DFT-r2SCAN gives an H atom (neighbours Zn at 1.73 Å (which has 4 O), Zn at 1.76 Å (4 O), In at 2.35 Å (5 O); nearest O at 2.26 and 2.33 Å) with the most spin in its sphere at interstitial H (charge 0; as H on metal; nearest metals Zn at 1.7 Å, Zn at 1.8 Å, In at 2.4 Å, Zn at 2.5 Å and In at 3.2 Å) in amorphous InGaZnO4 (remark: a learned potential made the glass; this form is never the stable one in HSE06) a s-orbital spin population in the atom's PAW sphere of 0.185 electrons.
DFT-r2SCAN gives an O atom (neighbours Ga at 1.84 Å (which has 3 O), Ga at 1.86 Å (4 O), Zn at 2.14 Å (4 O); 1.97 Å from the defect) at an O vacancy (charge +1; the missing O was bonded to 2 Ga and 1 Zn; nearest metals Ga at 1.5 Å, Ga at 2.0 Å, Zn at 2.1 Å, Ga at 3.3 Å and Ga at 3.4 Å) in non-crystalline Ga-Zn oxide of metal composition Ga:Zn = 1:1 (remark: a learned potential made the glass; this form is never the stable one in HSE06) a s-orbital spin population in the atom's PAW sphere of 0.004 electrons and a spin-up minus spin-down p occupancy of the atom's PAW sphere of 0.055 electrons.
DFT-r2SCAN gives an In atom (neighbours O at 2.11, 2.13, 2.16, 2.23 and 2.26 Å; nearest metal In at 3.24 Å; 2.22 Å from the defect) with the most spin in its sphere at an O vacancy (charge +1; the missing O was bonded to 4 In; nearest metals In at 2.2 Å, In at 2.3 Å, In at 2.3 Å, In at 2.4 Å and In at 3.6 Å) in non-crystalline In-Ga oxide of metal composition In:Ga = 3:1 (remark: a learned potential made the glass; it may ionize in a larger cell; this form is never the stable one in HSE06) a s-orbital spin population in the atom's PAW sphere of 0.032 electrons, a spin-up minus spin-down p occupancy of the atom's PAW sphere of 0.023 electrons and a nd↑ − nd↓ in the atom's PAW sphere of 0.006 electrons.
DFT-r2SCAN predicts that a Ga atom (neighbours O at 1.85, 1.87, 1.95 and 1.96 Å; H at 2.00 Å; nearest metal Ga at 3.12 Å; 1.83 Å from the defect) at an O vacancy holding one H (charge 0; as H on metal; the missing O was bonded to 3 Ga; nearest metals Ga at 1.8 Å, Ga at 2.0 Å, Ga at 2.6 Å, Ga at 2.7 Å and Ga at 3.0 Å) in glassy Ga2O3 (remark: a learned potential made the glass; it may ionize in a larger cell; this form is never the stable one in HSE06) has a s-orbital spin population in the atom's PAW sphere of 0.015 electrons, a spin-up minus spin-down p occupancy of the atom's PAW sphere of 0.008 electrons and a nd↑ − nd↓ in the atom's PAW sphere of 0.001 electrons.
DFT-r2SCAN gives an H atom (neighbours Zn at 1.66 Å (which has 4 O), Zn at 1.78 Å (3 O); nearest O at 2.28 and 2.42 Å) at interstitial H (charge 0; as H on metal; nearest metals Zn at 1.7 Å, Zn at 1.8 Å, In at 2.8 Å, Zn at 2.9 Å and Zn at 3.3 Å) in amorphous In-Zn oxide (In:Zn = 1:2) (remark: a learned potential made the glass; the structure isn't a minimum in HSE06; this form is never the stable one in HSE06) a s-orbital spin population in the atom's PAW sphere of 0.132 electrons.
LAK on r2SCAN geometries gives an O atom (neighbours In at 2.05 Å (which has 4 O), In at 2.13 Å (6 O), In at 2.16 Å (5 O); 2.76 Å from the defect) at an O vacancy (charge +1; the missing O was bonded to 2 In and 1 Ga; nearest metals In at 1.9 Å, In at 2.1 Å, Ga at 2.3 Å, In at 3.3 Å and In at 3.7 Å) in non-crystalline In–Ga–Zn oxide with [In]:[Ga]:[Zn] = 3:1:2 (remark: a learned potential made the glass; it may ionize in a larger cell; this form is never the stable one in HSE06) a s-orbital spin population in the atom's PAW sphere of 0.005 electrons and a spin-up minus spin-down p occupancy of the atom's PAW sphere of 0.056 electrons.
LAK on r2SCAN geometries predicts that an O atom (neighbours In at 2.07 Å (which has 3 O), In at 2.16 Å (6 O), In at 2.28 Å (6 O), In at 2.36 Å (6 O); 3.08 Å from the defect) at an O vacancy (charge +1; the missing O was bonded to 3 In; nearest metals In at 1.8 Å, In at 2.0 Å, In at 2.2 Å, In at 3.6 Å and In at 3.6 Å) in non-crystalline In-Zn oxide of metal composition In:Zn = 5:1 (remark: a learned potential made the glass; this form is never the stable one in HSE06) has a s-orbital spin population in the atom's PAW sphere of 0.003 electrons and a spin-up minus spin-down p occupancy of the atom's PAW sphere of 0.064 electrons.
LAK on r2SCAN geometries gives a Ga atom (neighbours O at 1.79, 1.79 and 1.83 Å; nearest metal Ga at 2.73 Å; 1.98 Å from the defect) at an O vacancy holding one H (charge 0; as H on metal; the missing O was bonded to 2 Ga and 1 Zn; nearest metals Ga at 1.8 Å, Ga at 2.0 Å, Zn at 2.4 Å, Ga at 3.1 Å and Ga at 3.1 Å) in amorphous Ga-Zn oxide (Ga:Zn = 5:1) (remark: a learned potential made the glass; this form is never the stable one in HSE06) a s-orbital spin population in the atom's PAW sphere of 0.028 electrons, a spin-up minus spin-down p occupancy of the atom's PAW sphere of 0.076 electrons and a nd↑ − nd↓ in the atom's PAW sphere of 0.020 electrons.
LAK on r2SCAN geometries predicts that an O atom (neighbours Ga at 1.80 Å (which has 4 O), Zn at 1.90 Å (4 O), Ga at 1.98 Å (5 O); 2.53 Å from the defect) at an O vacancy (charge +1; the missing O was bonded to 3 Ga; nearest metals Ga at 1.5 Å, Ga at 2.0 Å, Ga at 2.9 Å, Zn at 3.4 Å and Ga at 3.5 Å) in non-crystalline Ga-Zn oxide of metal composition Ga:Zn = 2:1 (remark: a learned potential made the glass; this form is never the stable one in HSE06) has a s-orbital spin population in the atom's PAW sphere of 0.004 electrons and a spin-up minus spin-down p occupancy of the atom's PAW sphere of 0.043 electrons.
LAK on r2SCAN geometries gives an H atom (neighbours Zn at 1.71 Å (which has 3 O), Zn at 1.72 Å (3 O); nearest O at 2.60 and 2.62 Å) at an O vacancy holding one H (charge 0; as H on metal; the missing O was bonded to 1 Ga and 3 Zn; nearest metals Ga at 1.7 Å, Zn at 2.0 Å, Zn at 2.0 Å, Zn at 2.2 Å and Zn at 3.1 Å) in non-crystalline Ga-Zn oxide of metal composition Ga:Zn = 1:5 (remark: a learned potential made the glass; this form is never the stable one in HSE06) a s-orbital spin population in the atom's PAW sphere of 0.020 electrons.
LAK on r2SCAN geometries predicts that an In atom (neighbours O at 2.04, 2.11, 2.14, 2.20 and 2.25 Å; nearest metal Zn at 3.06 Å; 4.73 Å from the defect) at an O vacancy (charge +1; the missing O was bonded to 1 In, 1 Ga and 2 Zn; nearest metals Zn at 1.9 Å, Zn at 1.9 Å, Ga at 2.0 Å, In at 2.4 Å and In at 3.3 Å) in amorphous In-Ga-Zn oxide (In:Ga:Zn = 2:3:1) (remark: a learned potential made the glass; the structure isn't a minimum in HSE06; this form is never the stable one in HSE06) has a s-orbital spin population in the atom's PAW sphere of 0.002 electrons, a spin-up minus spin-down p occupancy of the atom's PAW sphere of 0.000 electrons and a nd↑ − nd↓ in the atom's PAW sphere of 0.000 electrons.
DFT-r2SCAN predicts that an In atom (neighbours O at 2.08, 2.15, 2.16, 2.20, 2.23 and 2.28 Å; nearest metal In at 3.18 Å; 4.67 Å from the defect) at an O vacancy (charge +1; the missing O was bonded to 1 In and 3 Zn; nearest metals In at 1.8 Å, Zn at 1.9 Å, Zn at 2.2 Å, Zn at 2.6 Å and Zn at 3.3 Å) in non-crystalline In-Zn oxide of metal composition In:Zn = 1:1 (remark: a learned potential made the glass; it may ionize in a larger cell; this form is never the stable one in HSE06) has a s-orbital spin population in the atom's PAW sphere of 0.003 electrons, a spin-up minus spin-down p occupancy of the atom's PAW sphere of 0.003 electrons and a nd↑ − nd↓ in the atom's PAW sphere of 0.001 electrons.
LAK on r2SCAN geometries gives a Zn atom (neighbours O at 1.89, 2.01 and 2.46 Å; nearest metal Zn at 2.87 Å; 1.51 Å from the defect) with the most spin in its sphere at an O vacancy holding one H (charge 0; as H on metal; the missing O was bonded to 4 Zn; nearest metals Zn at 1.5 Å, Zn at 2.3 Å, Zn at 2.9 Å, Zn at 3.1 Å and Zn at 3.2 Å) in amorphous In-Ga-Zn oxide (In:Ga:Zn = 1:1:4) (remark: a learned potential made the glass; it may ionize in a larger cell; this form is never the stable one in HSE06) a s-orbital spin population in the atom's PAW sphere of 0.130 electrons, a spin-up minus spin-down p occupancy of the atom's PAW sphere of 0.065 electrons and a nd↑ − nd↓ in the atom's PAW sphere of -0.005 electrons.
LAK on r2SCAN geometries gives an In atom (neighbours O at 2.12, 2.12, 2.15, 2.18 and 2.20 Å; nearest metal Ga at 2.97 Å; 3.4 Å from the defect) at an O vacancy holding two H (charge +1; as two H on metals; the missing O was bonded to 1 In, 1 Ga and 2 Zn; nearest metals Ga at 1.7 Å, Zn at 1.9 Å, Zn at 2.3 Å, In at 2.8 Å and Zn at 3.5 Å) in non-crystalline In–Ga–Zn oxide with [In]:[Ga]:[Zn] = 1:3:2 (remark: a learned potential made the glass; this form is never the stable one in HSE06) a s-orbital spin population in the atom's PAW sphere of -0.001 electrons, a spin-up minus spin-down p occupancy of the atom's PAW sphere of 0.000 electrons and a nd↑ − nd↓ in the atom's PAW sphere of 0.001 electrons.
DFT-r2SCAN gives an O atom (neighbours Zn at 1.93 Å (which has 3 O), Zn at 2.00 Å (4 O), Zn at 2.01 Å (4 O), Zn at 2.01 Å (4 O); 2.21 Å from the defect) at an O vacancy (charge +1; the missing O was bonded to 1 In and 3 Zn; nearest metals In at 1.6 Å, Zn at 2.0 Å, Zn at 2.2 Å, Zn at 2.6 Å and Zn at 3.0 Å) in non-crystalline In–Ga–Zn oxide with [In]:[Ga]:[Zn] = 5:1:6 (remark: a learned potential made the glass; this form is never the stable one in HSE06) a s-orbital spin population in the atom's PAW sphere of 0.007 electrons and a spin-up minus spin-down p occupancy of the atom's PAW sphere of 0.054 electrons.
DFT-r2SCAN predicts that an In atom (neighbours O at 2.02, 2.14, 2.15, 2.20 and 2.20 Å; nearest metal Zn at 2.85 Å; 2.49 Å from the defect) at an O vacancy (charge +1; the missing O was bonded to 1 In, 1 Ga and 2 Zn; nearest metals Ga at 1.8 Å, Zn at 2.2 Å, Zn at 2.3 Å, In at 2.5 Å and Zn at 3.5 Å) in non-crystalline In–Ga–Zn oxide with [In]:[Ga]:[Zn] = 2:1:3 (remark: a learned potential made the glass; this form is never the stable one in HSE06) has a s-orbital spin population in the atom's PAW sphere of 0.002 electrons, a spin-up minus spin-down p occupancy of the atom's PAW sphere of 0.002 electrons and a nd↑ − nd↓ in the atom's PAW sphere of 0.003 electrons.
LAK on r2SCAN geometries gives a Zn atom (neighbours O at 1.96, 1.99, 1.99 and 2.00 Å; nearest metal Zn at 2.72 Å; 4.19 Å from the defect) at an O vacancy holding one H (charge 0; as H on metal; the missing O was bonded to 1 Ga and 3 Zn; nearest metals Zn at 1.7 Å, Zn at 1.9 Å, Zn at 2.3 Å, Ga at 2.7 Å and Zn at 3.3 Å) in non-crystalline Ga-Zn oxide of metal composition Ga:Zn = 1:2 (remark: a learned potential made the glass; this form is never the stable one in HSE06) a s-orbital spin population in the atom's PAW sphere of 0.005 electrons, a spin-up minus spin-down p occupancy of the atom's PAW sphere of 0.004 electrons and a nd↑ − nd↓ in the atom's PAW sphere of 0.002 electrons.
DFT-r2SCAN predicts that an In atom (neighbours O at 2.04, 2.11, 2.14, 2.19 and 2.19 Å; nearest metal In at 3.11 Å; 2.82 Å from the defect) at interstitial H (charge 0; as H on metal; nearest metals Zn at 1.7 Å, In at 2.2 Å, In at 2.8 Å, In at 3.0 Å and Ga at 3.2 Å) in non-crystalline In–Ga–Zn oxide with [In]:[Ga]:[Zn] = 10:1:1 (remark: a learned potential made the glass; the structure isn't a minimum in HSE06; this form is never the stable one in HSE06) has a s-orbital spin population in the atom's PAW sphere of -0.001 electrons, a spin-up minus spin-down p occupancy of the atom's PAW sphere of -0.002 electrons and a nd↑ − nd↓ in the atom's PAW sphere of 0.000 electrons.
LAK on r2SCAN geometries predicts that an O atom (neighbours Ga at 1.86 Å (which has 3 O), Zn at 1.96 Å (4 O), In at 2.17 Å (6 O); 3.42 Å from the defect) at an O vacancy holding one H (charge 0; as H on metal; the missing O was bonded to 2 In and 1 Ga; nearest metals Zn at 1.7 Å, Ga at 1.9 Å, In at 2.4 Å, In at 2.5 Å and In at 3.8 Å) in non-crystalline In–Ga–Zn oxide with [In]:[Ga]:[Zn] = 1:2:1 (remark: a learned potential made the glass; it may ionize in a larger cell; this form is never the stable one in HSE06) has a s-orbital spin population in the atom's PAW sphere of 0.009 electrons and a spin-up minus spin-down p occupancy of the atom's PAW sphere of 0.059 electrons.
DFT-r2SCAN predicts that an In atom (neighbours O at 2.06, 2.09, 2.14, 2.19, 2.34 and 2.45 Å; nearest metal Ga at 3.17 Å; 5.13 Å from the defect) at an O vacancy (charge +1; the missing O was bonded to 3 Ga; nearest metals Ga at 1.7 Å, Ga at 1.9 Å, Ga at 2.2 Å, Ga at 3.4 Å and Ga at 3.5 Å) in non-crystalline In-Ga oxide of metal composition In:Ga = 1:5 (remark: a learned potential made the glass; this form is never the stable one in HSE06) has a s-orbital spin population in the atom's PAW sphere of 0.003 electrons, a spin-up minus spin-down p occupancy of the atom's PAW sphere of 0.001 electrons and a nd↑ − nd↓ in the atom's PAW sphere of 0.000 electrons.
LAK on r2SCAN geometries gives a Zn atom (neighbours O at 1.89, 1.99, 2.06 and 2.09 Å; nearest metal In at 2.99 Å; 3.25 Å from the defect) at an O vacancy holding two H (charge +1; as two H on metals; the missing O was bonded to 2 In and 2 Zn; nearest metals Zn at 1.8 Å, Zn at 2.4 Å, In at 2.5 Å, In at 2.6 Å and Zn at 2.7 Å) in amorphous In-Zn oxide (In:Zn = 1:3) (remark: a learned potential made the glass; the structure isn't a minimum in HSE06; this form is never the stable one in HSE06) a s-orbital spin population in the atom's PAW sphere of -0.002 electrons, a spin-up minus spin-down p occupancy of the atom's PAW sphere of -0.002 electrons and a nd↑ − nd↓ in the atom's PAW sphere of 0.004 electrons.
HSE06 on r2SCAN geometries predicts that an O atom (neighbours Ga at 1.78 Å (which has 3 O), Ga at 1.85 Å (4 O), Zn at 2.10 Å (5 O); 3.04 Å from the defect) at an O vacancy (charge +1; the missing O was bonded to 1 Ga and 3 Zn; nearest metals Ga at 1.8 Å, Zn at 1.9 Å, Zn at 2.1 Å, Zn at 2.6 Å and Ga at 3.1 Å) in non-crystalline In–Ga–Zn oxide with [In]:[Ga]:[Zn] = 1:3:6 (remark: a learned potential made the glass; this form is never the stable one in HSE06) has a s-orbital spin population in the atom's PAW sphere of 0.003 electrons and a spin-up minus spin-down p occupancy of the atom's PAW sphere of 0.046 electrons.
HSE06 on r2SCAN geometries predicts that an In atom (neighbours O at 2.07, 2.16, 2.17, 2.26 and 2.26 Å; nearest metal Ga at 2.91 Å; 3.69 Å from the defect) at an O vacancy holding one H (charge 0; as H on metal; the missing O was bonded to 1 In and 2 Zn; nearest metals Zn at 1.8 Å, Zn at 2.2 Å, Zn at 2.8 Å, In at 3.0 Å and Zn at 3.3 Å) in non-crystalline In–Ga–Zn oxide with [In]:[Ga]:[Zn] = 1:1:2 (remark: a learned potential made the glass; it may ionize in a larger cell; this form is never the stable one in HSE06) has a s-orbital spin population in the atom's PAW sphere of 0.038 electrons, a spin-up minus spin-down p occupancy of the atom's PAW sphere of 0.027 electrons and a nd↑ − nd↓ in the atom's PAW sphere of 0.009 electrons.
DFT-r2SCAN gives a Ga atom (neighbours O at 1.80, 1.80 and 1.87 Å; nearest metal In at 2.99 Å; 2.08 Å from the defect) at an O vacancy (charge +1; the missing O was bonded to 1 In and 2 Ga; nearest metals Ga at 1.8 Å, Ga at 2.1 Å, In at 2.6 Å, Ga at 3.3 Å and Zn at 3.6 Å) in non-crystalline In–Ga–Zn oxide with [In]:[Ga]:[Zn] = 3:2:1 (remark: a learned potential made the glass; it may ionize in a larger cell; this form is never the stable one in HSE06) a s-orbital spin population in the atom's PAW sphere of 0.018 electrons, a spin-up minus spin-down p occupancy of the atom's PAW sphere of 0.023 electrons and a nd↑ − nd↓ in the atom's PAW sphere of 0.008 electrons.
LAK on r2SCAN geometries gives an O atom (neighbours Ga at 1.94 Å (which has 5 O), In at 2.10 Å (4 O), In at 2.24 Å (6 O), In at 2.27 Å (6 O); 3.38 Å from the defect) at an O vacancy (charge +1; the missing O was bonded to 1 In and 2 Ga; nearest metals Ga at 1.7 Å, In at 1.9 Å, Ga at 2.5 Å, Ga at 3.3 Å and In at 3.4 Å) in non-crystalline In-Ga oxide of metal composition In:Ga = 1:1 (remark: a learned potential made the glass; this form is never the stable one in HSE06) a s-orbital spin population in the atom's PAW sphere of 0.003 electrons and a spin-up minus spin-down p occupancy of the atom's PAW sphere of 0.048 electrons.
LAK on r2SCAN geometries predicts that an O atom (neighbours Ga at 1.93 Å (which has 4 O), In at 2.16 Å (5 O), In at 2.25 Å (6 O), In at 2.38 Å (4 O); 2.67 Å from the defect) at an O vacancy (charge +1; the missing O was bonded to 3 In and 1 Zn; nearest metals In at 1.4 Å, In at 2.5 Å, In at 2.6 Å, Zn at 2.6 Å and Zn at 3.6 Å) in non-crystalline In–Ga–Zn oxide with [In]:[Ga]:[Zn] = 2:1:1 (remark: a learned potential made the glass; it may ionize in a larger cell; this form is never the stable one in HSE06) has a s-orbital spin population in the atom's PAW sphere of 0.012 electrons and a spin-up minus spin-down p occupancy of the atom's PAW sphere of 0.045 electrons.
HSE06 on r2SCAN geometries gives an In atom (neighbours O at 2.14, 2.16, 2.17, 2.21, 2.24 and 2.33 Å; nearest metal Zn at 3.15 Å; 2.84 Å from the defect) at interstitial H (charge 0; as H on metal; nearest metals Zn at 1.8 Å, Ga at 2.6 Å, Zn at 2.8 Å, In at 2.8 Å and In at 3.1 Å) in amorphous In-Ga-Zn oxide (In:Ga:Zn = 4:2:3) (remark: a learned potential made the glass; the structure isn't a minimum in HSE06; this form is never the stable one in HSE06) a s-orbital spin population in the atom's PAW sphere of -0.002 electrons, a spin-up minus spin-down p occupancy of the atom's PAW sphere of -0.002 electrons and a nd↑ − nd↓ in the atom's PAW sphere of 0.000 electrons.